potassium zinc oxide (K$_{2}$Zn$_{3}$O$_{4}$) in C2/c, (221)-oriented surface
functional: DFT (r2SCAN)
E$_{surf}$: 0.64 J m-2

Al$_{4}$Si$_{13}$C$_{15}$PN$_{3}$(11$\bar{2}$0) surface in P3
functional: DFT (r2SCAN)
remark: may be polar
E$_{surf}$: 3.52 J m-2

intermetallic GdAl(011) surface in Pbcm
functional: DFT (r2SCAN)
E$_{surf}$: 1.17 J m-2

lead platinum iridium oxide (Pb$_{4}$PtIr$_{3}$O$_{14}$) in Pmna, (010)-oriented surface
functional: DFT (r2SCAN)
E$_{surf}$: 1.26 J m-2

Ti2Be3Ga in P63/mmc, (20-21) surface
functional: DFT (r2SCAN)
E$_{surf}$: 2.25 J m-2

Cs$_{4}$NaSnWO$_{3}$F$_{9}$(0001) surface in P3m1
functional: DFT (r2SCAN)
remark: may be polar
E$_{surf}$: 0.31 J m-2

cobalt osmium silicide (CoOs$_{3}$Si$_{4}$) in R3, (01$\bar{1}$2)-oriented surface
functional: DFT (r2SCAN)
E$_{surf}$: 2.06 J m-2

lithium bismuth niobium oxide (Li$_{4}$BiNb$_{3}$O$_{12}$) in R3, (0001)-oriented surface
functional: DFT (r2SCAN)
remark: may be polar
E$_{surf}$: 1.16 J m-2

intermetallic Cu$_{2}$Au$_{5}$(201) surface in C2/c
functional: DFT (r2SCAN)
E$_{surf}$: 0.96 J m-2

gallium vanadium fluoride (GaVF$_{5}$) in C2/c, (20$\bar{1}$)-oriented surface
functional: r²SCAN+U
remark: may be polar
E$_{surf}$: 0.70 J m-2

intermetallic Fe$_{8}$Ga(10$\bar{1}$1) surface in R$\bar{3}$
functional: DFT (r2SCAN)
E$_{surf}$: 2.35 J m-2

HgAlSiAs$_{3}$(001) surface in C222
functional: r²SCAN+rVV10
remark: may be polar
E$_{surf}$: 1.00 J m-2

NaAg2Mg2Ga3S8 in P-4, (103) surface
functional: DFT (r2SCAN)
E$_{surf}$: 0.66 J m-2

H$_{2}$SiCO(11$\bar{2}$0) surface in P$\bar{6}$2m
functional: r²SCAN+rVV10
E$_{surf}$: 0.12 J m-2

barium tin oxide (Ba$_{9}$Sn$_{11}$O$_{30}$) in P1, (001)-oriented surface
functional: DFT (r2SCAN)
remark: may be polar
E$_{surf}$: 1.12 J m-2

SrB$_{2}$C$_{2}$(001) surface in I4/mcm
functional: DFT (r2SCAN)
E$_{surf}$: 1.26 J m-2

cesium dysprosium sulfide (CsDyS$_{2}$) in P6$_{3}$/mmc, (10$\bar{1}$2)-oriented surface
functional: r²SCAN+rVV10
E$_{surf}$: 0.63 J m-2

Si$_{2}$Te$_{2}$SeS(001) surface in C2
functional: r²SCAN+rVV10
E$_{surf}$: 0.47 J m-2

Al2SiTe in I-42d, (102) surface
functional: r²SCAN+rVV10
E$_{surf}$: 0.88 J m-2

Hf2Sb in P4/nmm, (001) surface
functional: DFT (PBEsol)
E$_{surf}$: 1.48 J m-2

thorium beryllium gallium silicide (Th$_{5}$Be$_{4}$Ga$_{2}$Si$_{5}$) in P$\bar{6}$m2, (0001)-oriented surface
functional: DFT (r2SCAN)
E$_{surf}$: 0.45 J m-2

LuTa3ReOs3 in R-3m, (11-20) surface
functional: DFT (r2SCAN)
E$_{surf}$: 2.56 J m-2

K$_{3}$La$_{2}$Cd$_{4}$As$_{3}$Se$_{4}$(0001) surface in P$\bar{3}$m1
functional: DFT (r2SCAN)
E$_{surf}$: 0.43 J m-2

cesium rubidium lutetium oxide (CsRb$_{3}$Lu$_{4}$O$_{8}$) in R$\bar{3}$m, (10$\bar{1}$1)-oriented surface
functional: DFT (r2SCAN)
E$_{surf}$: 0.98 J m-2

CaTi3VSiN3 in Cmcm, (010) surface
functional: DFT (r2SCAN)
E$_{surf}$: 0.52 J m-2

intermetallic Pt$_{8}$Al(411) surface in I4/mmm
functional: DFT (r2SCAN)
E$_{surf}$: 1.86 J m-2

silver oxide (Ag$_{2}$O) in Ibam, (100)-oriented surface
functional: DFT (r2SCAN)
E$_{surf}$: 0.68 J m-2

cubic K$_{2}$Sn$_{2}$O$_{3}$(301) surface
functional: DFT (r2SCAN)
remark: may be polar
E$_{surf}$: 0.58 J m-2

Ga$_{2}$TeSe(0001) surface in R3m
functional: DFT (r2SCAN)
E$_{surf}$: 0.03 J m-2

LiLa$_{3}$SiS$_{7}$(10$\bar{1}$0) surface in P6$_{3}$
functional: DFT (r2SCAN)
E$_{surf}$: 0.66 J m-2

niobium iridium platinum boride (NbIrPt$_{6}$B) in P4/mcc, (103)-oriented surface
functional: r²SCAN+rVV10
E$_{surf}$: 1.97 J m-2

Zr3WN6 in Ia-3, (111) surface
functional: DFT (r2SCAN)
E$_{surf}$: 1.19 J m-2